| formula | system | theory | remark | result |
|---|---|---|---|---|
| clean TiN(100) | surface Ti atom (bonded to 5 N, and to O of the adsorbate; 0.1 Å below the adsorbate-free surface's top heavy atom; one of 2 alike) beside reacted CF3COOH (split into C2F3O2 (on Ti) and H (on N)), coverage 0.86 per nm² | r2SCAN ΔSCF on r2SCAN+rVV10 geometries | its lab check passed, but had no case like this; other products may be lower | XPS chemical shift of Ti 2p3/2 from the substrate component 0.22 eV; Ti 2p3/2 BE shift from the substrate line (initial-state part only) 0.35 eV; core-hole screening contribution to the Ti 2p3/2 BE shift relative to the substrate signal -0.13 eV |
| bare C54-phase TiSi2(001) | surface Ti atom (bonded to 2 H and 8 Si, and to C of the adsorbate; level with the adsorbate-free surface's top heavy atom) beside intact adsorbed Pt(MeCp)Me3, coverage 0.64 per nm² | PBEsol ΔSCF on r2SCAN+rVV10 geometries | its lab check passed, but had no case like this; the thin slab distorts; the surface is metastable, as it has a lower form; partly dissociated, with a bond stretched by over 18%; at best metastable, as a reacted form is lower | XPS chemical shift of Ti 2p3/2 from the substrate component 0.63 eV |